Calculated properties

compound & space group & functional & remark & result \\
\hline
Mg$_{5}$Sb$_{4}$Sr & P-3m1 & PET-OMAD-S (machine-learned potential) & - & isotropic shear modulus μ (Hill approximation) 20.18 GPa; Young's modulus (Voigt–Reuss–Hill average) 51.93 GPa; elastic stiffness constant C$_{11}$ 69.13 GPa; elastic stiffness constant C$_{12}$ 33.94 GPa; elastic stiffness constant C$_{13}$ 22.64 GPa; elastic stiffness constant C$_{33}$ 68.86 GPa \\
AuHfScZn & P4mm & PBEsol & - & isotropic shear modulus μ (Hill approximation) 39.96 GPa; Young's modulus (Voigt–Reuss–Hill average) 107.5 GPa; elastic stiffness constant C$_{11}$ 140.0 GPa; elastic stiffness constant C$_{12}$ 105.7 GPa; elastic stiffness constant C$_{13}$ 99.99 GPa; elastic stiffness constant C$_{33}$ 147.0 GPa \\
AuO$_{6}$ScSr$_{2}$ & Fm-3m & vdW-DF3-opt1 & - & isotropic shear modulus μ (Hill approximation) 86.51 GPa; Young's modulus (Voigt–Reuss–Hill average) 219.2 GPa; elastic stiffness constant C$_{11}$ 314.6 GPa; elastic stiffness constant C$_{12}$ 77.69 GPa; elastic stiffness constant C$_{44}$ 69.95 GPa \\
C$_{4}$Mo$_{2}$SiTi & P3m1 & SevenNet-l3i5 (machine-learned potential) & doubtful: it relaxed to a cell whose proportions differ from the given one's by over 8% & isotropic shear modulus μ (Hill approximation) 43.82 GPa; Young's modulus (Voigt–Reuss–Hill average) 123.3 GPa; elastic stiffness constant C$_{11}$ 344.2 GPa; elastic stiffness constant C$_{12}$ 301.8 GPa; elastic stiffness constant C$_{13}$ 107.3 GPa; elastic stiffness constant C$_{33}$ 319.4 GPa \\
Br$_{6}$CdRhTl & P312 & PET-MAD-S 1.6 (machine-learned potential) & - & isotropic shear modulus μ (Hill approximation) 6.49 GPa; Young's modulus (Voigt–Reuss–Hill average) 17.36 GPa; elastic stiffness constant C$_{11}$ 36.32 GPa; elastic stiffness constant C$_{12}$ 19.64 GPa; elastic stiffness constant C$_{13}$ 12.59 GPa; elastic stiffness constant C$_{33}$ 16.78 GPa \\
AgAlO$_{4}$Si & I-4 & PBEsol & - & isotropic shear modulus μ (Hill approximation) 32.19 GPa; Young's modulus (Voigt–Reuss–Hill average) 85.07 GPa; elastic stiffness constant C$_{11}$ 121.9 GPa; elastic stiffness constant C$_{12}$ 56.73 GPa; elastic stiffness constant C$_{13}$ 63.72 GPa \\
MoSi$_{6}$W$_{2}$ & C222 & PBEsol & - & isotropic shear modulus μ (Hill approximation) 159.1 GPa; Young's modulus (Voigt–Reuss–Hill average) 388.0 GPa; Poisson's ratio ν$_{H}$ in the Hill approximation 0.220; v$_{L}$ (polycrystal) 7.105 km s⁻¹; transverse sound velocity v$_{t}$ of the polycrystalline aggregate 4.258 km s⁻¹; θ$_{D}$ from elastic constants 592.1 K \\
Co$_{2}$NbTi$_{8}$V & I4/mmm & PET-OMat-S (machine-learned potential) & doubtful: it relaxed to a cell whose proportions differ from the given one's by over 8% & isotropic shear modulus μ (Hill approximation) 20.24 GPa; Young's modulus (Voigt–Reuss–Hill average) 57.55 GPa; highest Γ-point phonon frequency of the simulation cell 277.1 cm-1; excess enthalpy over a mechanical mixture of P4/mmm Ti$_{4}$NbCo and P4/mmm Ti$_{4}$VCo 14.38 meV/atom; Poisson's ratio ν$_{H}$ in the Hill approximation 0.422; v$_{L}$ (polycrystal) 5.116 km s⁻¹ \\
As$_{2}$Ga$_{3}$InSb$_{2}$ & Amm2 & PBEsol & - & isotropic shear modulus μ (Hill approximation) 30.56 GPa; Young's modulus (Voigt–Reuss–Hill average) 77.42 GPa; Poisson's ratio ν$_{H}$ in the Hill approximation 0.267; hardness (Vickers, empirical estimate) 4.615 GPa; v$_{L}$ (polycrystal) 4.170 km s⁻¹; transverse sound velocity v$_{t}$ of the polycrystalline aggregate 2.353 km s⁻¹ \\
Mg$_{5}$Si & P-62m & PET-MAD-S 1.6 (machine-learned potential) & - & isotropic shear modulus μ (Hill approximation) 13.79 GPa; Young's modulus (Voigt–Reuss–Hill average) 37.21 GPa; elastic stiffness constant C$_{11}$ 61.64 GPa; elastic stiffness constant C$_{12}$ 34.07 GPa; elastic stiffness constant C$_{13}$ 27.46 GPa; elastic stiffness constant C$_{33}$ 68.44 GPa \\
C$_{4}$La$_{4}$O$_{3}$S & Cm & PBEsol & - & isotropic shear modulus μ (Hill approximation) 14.28 GPa; Young's modulus (Voigt–Reuss–Hill average) 39.64 GPa; highest Γ-point phonon frequency of the simulation cell 1870 cm-1; Poisson's ratio ν$_{H}$ in the Hill approximation 0.388; v$_{L}$ (polycrystal) 3.902 km s⁻¹; transverse sound velocity v$_{t}$ of the polycrystalline aggregate 1.669 km s⁻¹ \\
AuBr$_{2}$ClK$_{4}$ & P2/m & PBEsol & - & isotropic shear modulus μ (Hill approximation) 7.76 GPa; Young's modulus (Voigt–Reuss–Hill average) 19.88 GPa; Poisson's ratio ν$_{H}$ in the Hill approximation 0.281; v$_{L}$ (polycrystal) 2.769 km s⁻¹; transverse sound velocity v$_{t}$ of the polycrystalline aggregate 1.528 km s⁻¹ \\
CaO$_{3}$SeW & P1 & PBEsol & - & isotropic shear modulus μ (Hill approximation) 20.95 GPa; Young's modulus (Voigt–Reuss–Hill average) 56.30 GPa; highest Γ-point phonon frequency of the simulation cell 887.7 cm-1; Poisson's ratio ν$_{H}$ in the Hill approximation 0.343; v$_{L}$ (polycrystal) 3.907 km s⁻¹; transverse sound velocity v$_{t}$ of the polycrystalline aggregate 1.908 km s⁻¹ \\
Mo$_{9}$Ta$_{2}$Ti & Immm & PET-OMat-S (machine-learned potential) & - & isotropic shear modulus μ (Hill approximation) 84.79 GPa; Young's modulus (Voigt–Reuss–Hill average) 226.4 GPa; highest Γ-point phonon frequency of the simulation cell 275.5 cm-1; excess enthalpy over a mechanical mixture of Fm-3m TaMo$_{3}$ and Fm-3m TiMo$_{3}$ -3.110 meV/atom; Poisson's ratio ν$_{H}$ in the Hill approximation 0.335; v$_{L}$ (polycrystal) 5.592 km s⁻¹ \\
Be$_{3}$HgS$_{3}$Te & R3m & SevenNet-l3i5 (machine-learned potential) & - & isotropic shear modulus μ (Hill approximation) 8.35 GPa; Young's modulus (Voigt–Reuss–Hill average) 21.90 GPa; elastic stiffness constant C$_{11}$ 88.04 GPa; elastic stiffness constant C$_{12}$ 38.01 GPa; elastic stiffness constant C$_{13}$ 1.81 GPa; elastic stiffness constant C$_{33}$ 9.53 GPa \\
Ge$_{2}$Si$_{2}$TiZr & C2 & PET-OMAD-S (machine-learned potential) & - & isotropic shear modulus μ (Hill approximation) 84.02 GPa; Young's modulus (Voigt–Reuss–Hill average) 204.4 GPa; Poisson's ratio ν$_{H}$ in the Hill approximation 0.216; v$_{L}$ (polycrystal) 6.251 km s⁻¹; transverse sound velocity v$_{t}$ of the polycrystalline aggregate 3.760 km s⁻¹; θ$_{D}$ from elastic constants 492.8 K \\